First-principles data

Task: estimate the r2SCAN result for orthorhombic lithium cerium gallium sulfide (LiCe2GaS5) in Cmc21.
Answer: Ga quadrupolar coupling constant C_Q (absolute value) 3.20 MHz and highest-frequency Ga NQR line 1.67 MHz

Q: What does r2SCAN give for monoclinic KMoO3F in P21/m?
A: The Mo quadrupolar coupling constant C_Q (absolute value) is 6.17 MHz, the highest-frequency Mo NQR line is 1.79 MHz, the main component V_zz of the EFG tensor at F is 6.00 ×10²¹ V/m² and the asymmetry parameter of the electric field gradient at F is 0.01.

Q: What does r2SCAN give for tetragonal intermetallic CaNi4Ga4 in P42/nmc?
A: The Ni quadrupolar coupling constant C_Q (absolute value) is 4.60 MHz, the highest-frequency Ni NQR line is 2.30 MHz, the main component V_zz of the EFG tensor at Ga is -8.57 ×10²¹ V/m², the asymmetry parameter of the electric field gradient at Ga is 0.40, the Ga quadrupolar coupling constant C_Q (absolute value) is 35.4 MHz and the highest-frequency Ga NQR line is 18.2 MHz.

Q: What does r2SCAN give for orthorhombic intermetallic V3Ga2Al in Cmmm?
A: The Al quadrupolar coupling constant C_Q (absolute value) is 7.85 MHz and the highest-frequency Al NQR line is 2.35 MHz.